At the GLLB-SC level, K₁₂Cd₆Te₁₁ (Cm, #8) shows a theoretical E_g (GLLB-SC) of 2.62 eV.